Calculated properties

half-Heusler NiZnSb, ε_[111] = +1%, uniaxial / LDA / mean density of states in a window of roughly ±0.2 eV centred on EF 0.374 states/eV per atom / mean carrier speed at the Fermi energy 8.407 10⁵ m/s
K2TaNbO6 (space group R3m, no. 160), -4.5% (11-20) biaxial strain, out-of-plane dimension fixed / LDA / ΔE vs. the undeformed cell 91.41 meV/atom / average in-plane normal stress (+ tensile, − compressive) -28.80 GPa
RuNi5Cu2Al8 (space group Cmmm) / PET-OMat-S (machine-learned potential) / bulk modulus K 153 GPa
wurtzite InN / PBE+D3 / bulk modulus K 129 GPa [measured: bulk modulus = 125 GPa (wurtzite, X-ray diffraction)]